compound; symmetry; system; theory; remark; result
Ta; Im-3m; free-standing 0.65 nm diameter [100] nanowire, 6 atoms per repeat, 300 K, current along the wire; RPBE on rescaled r2SCAN geometries; not checked against measurements; "Sharvin conductance 7.80 G₀; Sharvin conductance per unit cross section GSh/A 1.81 ×10¹⁵ S/m²; ballistic conductance per unit area normalised by its bulk value 1.04; conductivity ratio σ/σ_bulk assuming equal, constant relaxation times 0.967"
rhombohedral perovskite LaAlO₃; -; Sn substitutional on La; r2SCAN with HSE06 band edges; this method missed its lab check on levels; "zero-phonon line for electron capture in charge state +1 2.73 eV; reorganization energy for electron capture by the q = +1 defect 1.62 eV; average vibrational quantum for electron capture by a centre of charge +1 57 meV; lower limit of the Huang-Rhys parameter for electron capture at q = +1 28.6; classical nonradiative multiphonon (NMP) barrier for electron capture in charge state +1 0.19 eV; photoluminescence linewidth at 300 K for recombination of a conduction-band electron with the defect in charge state +1 0.80 eV"
(2×2)-O_hcp/Ru(0001) at θ_O = 0.25; -; "surface Ru atom (bonded to H, O and 9 Ru, and to C of the adsorbate; 1.0 Å below the adsorbate-free surface's top heavy atom) beside the adsorbed product of the step RuCp2 → C10H9Ru* + H* (RuCp2 dissociates at a C-H bond of a ring), adsorbate coverage of 0.99 per nm²"; PBEsol ΔSCF on r2SCAN+rVV10 geometries; "its lab check passed, but had no case like this; the product may have lower forms"; "binding energy of the Ru 3d5/2 photoemission line (zero at the Fermi level, calibrated using one measured line) 280.21 eV; Ru 3d5/2 CLS relative to the substrate component 0.21 eV"
AlN (101̄0) surface, bare before adsorption, with 4.3 × 10¹⁴ Cl atoms/cm² adsorbed; -; reaction Cl(g) → Cl(surface), in-plane supercell area: 0.93 nm2; HSE06//r2SCAN+rVV10; "not checked against measurements; a rebuilt layer, which a real surface needn't reach"; coverage-averaged reaction energy, 0 → this coverage -3.17 eV
gaseous CrCp2; -; name: bis(cyclopentadienyl)chromium; ωB97M-V//ωB97X-D3(BJ); -; ground state multiplicity M 3
CH₃C(O)O* → CH₂C(O)O* + H* on Co(0001); -; -; optB88-vdW//rev-vdW-DF2; the same calculation in rev-vdW-DF2 missed its lab check; Ea from the adsorbed reactant 1.34 eV
gaseous GeI4; -; name: germanium tetraiodide; ωB97X-D3(BJ); -; "charge on the Ge atom from Hirshfeld population analysis (HPA) 0.21 e; charge on each iodine atom by Hirshfeld partitioning -0.05 e"
the aqueous cleavage of the Si-O bond of Si(CH3)3-OSi(CH3)3 by acid hydrolysis with H3O⁺; -; 3 further explicit waters, etchant at 1 mol/L, direct path with no adduct; ωB97M-V/SMD//B3LYP-D4; "this method missed its lab check; a structure keeps a stray imaginary mode; probably too high, as the hydronium must stay beside the bond"; "gas-phase electronic energy component of the Gibbs free energy of activation at 25 °C -7.8 kJ/mol; contribution of implicit solvation to the free energy of activation at 25 °C 35.6 kJ/mol; zero-point energy contribution to the Gibbs free energy of activation at 25 °C 6.8 kJ/mol; ΔH‡_thermal (25 °C, excl. ZPE) 3.7 kJ/mol; activation entropy term −TΔS‡ at 25 °C 45.3 kJ/mol"
originally adsorbate-free Ge(100) with buckled dimer rows in p(2×2) order, with 7.8 F nm⁻² added by adsorption; -; removal of one surface atom as GeF4(g), in-plane supercell area: 1.28 nm2; RPBE//r2SCAN+rVV10; "not checked against measurements; a rebuilt layer, which a real surface needn't reach; an upper bound"; energy required for removal at the least strongly held site found, any ligands being taken from the surface 1.64 eV
a-SiO₂ slab with 4.1 surface OH per nm²; -; "reaction O-[C5H13O2Si]* + HfCl4 → O-HfCl3* + [C5H13O2Si]Cl at a full inhibitor layer of trimethoxy(propyl)silane (bound by Si(nPr)(OMe)3 + H* → SiC5H13O2* + CH4O; 2.8 per nm²), less one molecule per cell,, 10 Pa gas pressure, 1.45 nm² cell"; transition-state theory on r2SCAN+rVV10; "not checked against measurements; an unconfirmed saddle; one patch of a glass that a learned potential made; the slab has a lower form; with estimated vibrations"; "log10 of the pre-exponential factor for the reaction from the adsorbed state in s⁻¹ at 250 °C 13.1; log10 of the forward rate constant from the adsorbed state (s⁻¹) at 250 °C -7.2"
one lead atom on free-standing monolayer 1H-WSe₂ with one tungsten vacancy; -; -; RPBE on r2SCAN+rVV10 geometries; "not checked against measurements; a trap on the path costs more to leave; from below, a trap on the path costs more to leave; assumes that the spin changes freely; leaving the opening costs more"; "penetration barrier from above, relative to the landing site 1.47 eV; permeation barrier through the sheet from the lower side, relative to the adsorption site where the atom lands 1.46 eV"
hydroxylated anatase TiO2(001), with 4.7 terminal OH per nm²; -; "surface O atom (bonded to Ti, and to Ti of the adsorbate; accepting an H bond from O; 0.3 Å below the adsorbate-free surface's top heavy atom) beside the adsorbed product of the step O-H* + O-Ti(NMe2)3* → (O)2Ti(NMe2)2* + HNMe2 (earlier: Ti(NMe2)4 binds at O-H and loses NMe2 as HNMe2), coverage 0.78 per nm²"; r2SCAN+rVV10; "the real surface's full reconstruction is left out; the product may have lower forms"; "d_O-Ti 1.85 Å; surface–adsorbate O–Ti bond length 1.88 Å; H-bond distance as acceptor, measured to the H on the donor O 1.68 Å"
underdense amorphous InGaZnO₄ of density 5.53 g/cm³; -; "O atom (of a hydroxyl; neighbours Ga at 1.95 Å (which has 4 O), Ga at 2.17 Å (5 O), Zn at 2.20 Å (5 O); H at 0.976 Å; 0.98 Å from the defect) at interstitial H (charge +1; as a hydroxyl; nearest metals Ga at 2.4 Å, Ga at 2.6 Å, Zn at 2.6 Å, Zn at 2.9 Å and Ga at 3.0 Å), broadening width 1 eV, energies corrected to reproduce the experimental peak in ZnO"; r2SCAN with half a core hole; "not checked against measurements; a learned potential made the glass"; "O K-edge σ_abs at peak 1 of 2 1.49 Mb; maximum cross-section σ_max of O K-edge absorption peak 2 of 2 1.31 Mb"
dissociative (e,2e) reaction of gas-phase WH₄ leading to neutral WH₃ and the H⁺ ion; -; -; PBE0-D3(BJ)//ωB97X-D3(BJ); not checked against measurements; thermochemical threshold at 0 K 16.46 eV
orthorhombic Ca₂InN; Cmcm; r2SCAN-relaxed structure, a < c < b; LAK; -; "product of bulk resistivity and electron mean free path for current along a, with constant mean free path 18.3 ×10⁻¹⁶ Ω m²; b-axis ρ₀λ figure of merit in the constant-mean-free-path approximation 462 ×10⁻¹⁶ Ω m²; product of bulk resistivity and electron mean free path for current along c, with constant mean free path 35.9 ×10⁻¹⁶ Ω m²; ρλ (constant λ, from direction-averaged σ) 35.4 ×10⁻¹⁶ Ω m²"
two-layer SnSe₂ with antiparallel alignment and atomic planes ordered AbC AcB from bottom to top; -; -2% in-plane biaxial strain, sites labeled bottom to top, uppercase for anions and lowercase for cations; HSE06 on r2SCAN+rVV10 geometries; not checked against measurements; "VBM energy at 0.24 of the Γ→M path referenced to the vacuum level above -6.281 eV; wavefunction weight on layer 1 from the bottom at the valence band edge Ev 56 %; wavefunction weight on layer 2 from the bottom at the valence band edge Ev 44 %; CBM energy at the M point referenced to the top-surface vacuum level -5.057 eV; layer 1 character of the conduction-band minimum (bottom layer = 1) 40 %; layer 2 character of the conduction-band minimum (bottom layer = 1) 60 %"
amorphous In-Ga-Zn oxide (In:Ga:Zn = 5:1:3); -; "Zn atom (bonded to 4 O; 3.68 Å from the defect) at an O vacancy (charge 0; the missing O was bonded to 2 In, 1 Ga and 1 Zn; nearest metals Ga at 1.8 Å, In at 2.1 Å, In at 2.1 Å, Zn at 2.5 Å and Ga at 3.5 Å)"; r²SCAN; "such values missed their lab check; a learned potential made the glass; the sign means little, as η is near 1"; "⁶⁷Zn quadrupolar coupling constant C_Q 16.6 MHz; quadrupolar asymmetry parameter ηQ 0.93"
a-In–Ga–Zn–O with cation ratio In:Ga:Zn = 2:1:1; -; metal atom (of those within 4 Å) whose 1s level changes most at an O vacancy (charge +2); LAK ΔSCF on r2SCAN geometries; "not checked against measurements; a learned potential made the glass; without the cell's charged background, about 0.2 eV higher per unit of positive charge; some sites aren't minima in HSE06; most sites include a lasting rearrangement of the glass"; "Zn 2p XPS binding-energy shift from the element's average in the defect-free film (mean over 9 Zn-occupied sites) 0.31 eV; minimum Zn 2p core-level binding-energy shift over 9 Zn sites (relative to the Zn mean in the defect-free film) 0.10 eV; Zn 2p chemical shift with respect to the average Zn 2p binding energy in the defect-free film, highest of 9 sites where that atom is zinc 0.59 eV"
bare C54-TiSi2(001); -; reaction Mo(cht)(CO)3 → Mo(cht)(CO)2* + CO* (Mo(cht)(CO)3 = tricarbonyl(cycloheptatriene)molybdenum), 1.57 nm² cell, gas at 10 Pa; transition-state theory on r2SCAN+rVV10; "this method missed its lab check on sticking probabilities; a lower, reacted state exists; a structure isn't fully relaxed; includes a rearrangement of the surface; other bonds change too; the adsorbed molecule has a nearly broken bond; the product can fall back, so it assumes a further step that takes 1 s; the slab has a lower form"; "log10 of the net turnover frequency in s⁻¹ at 150 °C, neglecting competing reactions 1.1; log10 of the net turnover frequency in s⁻¹ at 250 °C, neglecting competing reactions 0.9; log10 of the net turnover frequency in s⁻¹ at 350 °C, neglecting competing reactions 0.9; log10 of the net turnover frequency in s⁻¹ at 450 °C, neglecting competing reactions 0.8"
gaseous Si(OtBu)3; -; name: tris(tert-butoxo)silicon; r2SCAN-D4//ωB97X-D3(BJ); not checked against measurements; "vertical ionization energy 6.82 eV; adiabatic ionisation potential (AIP) 5.44 eV; vertical electron affinity 0.11 eV; EA_adiab 1.08 eV; vertical detachment energy of the anion 1.90 eV"
ScAl7N8; Cm; W on Al's site, an ordered alloy, on the 2a site with 4 N neighbours at a mean 1.91 Å, with the pure elements as reservoirs; r2SCAN with HSE06 band edges; not checked against measurements; "defect formation enthalpy with the Fermi energy at midgap 4.60 eV; favored charge state for the Fermi level at the gap center 1 e"
gaseous HtBu-amd⁺; -; doublet, cation of: N,N'-di-tert-butylacetamidine; ωB97X-D3(BJ); -; "lowest sum of Hirshfeld atomic charges over one CH₃ group 0.07 e; most positive stockholder (Hirshfeld) charge on a single CH₃ moiety 0.18 e; lowest partial atomic charge (Hirshfeld) of any carbon not bound to hydrogen 0.05 e; max q_Hirshfeld(C not bonded to H) 0.18 e; Hirshfeld atomic charge of the N with no bonds to H -0.03 e; total Hirshfeld charge of the NH moiety 0.12 e"
the aqueous cleavage of the Ge-Ge bond of Ge(GeH3)(OH)2-GeH3 (a cluster model of germanium) by HCl; -; 3 further explicit waters, etchant at 1 mol/L, its parts already together, direct path with no adduct; ωB97M-V/SMD//B3LYP-D4; "this method missed its lab check; the change with temperature is unreliable; ωB97M-V's barriers for Ge and SiGe are far above those from measured etch rates"; "overall free-energy barrier ΔG‡ (80 °C, largest climb from the reactants or any earlier minimum, even an off-pathway one) 134.5 kJ/mol; log10 of the pseudo-first-order Eyring rate constant per bond in s⁻¹ at 80 °C and 1 mol/L preassociated etchant -7.0"
one tungsten atom on free-standing monolayer 1H-MoTe₂ with one molybdenum vacancy; -; -; HSE06+rVV10 on r2SCAN+rVV10 geometries; the same calculation in r2SCAN+rVV10 missed its lab check; "E_ads at the most favorable site, referenced to the isolated atom, positive for binding 11.95 eV; ΔETS for atom permeation, referenced to the gas-phase atom -4.16 eV; most favourable site energy, adatom on the perfect sheet taken as zero -10.26 eV; ETS for penetration vs. adatom on the pristine sheet -2.47 eV"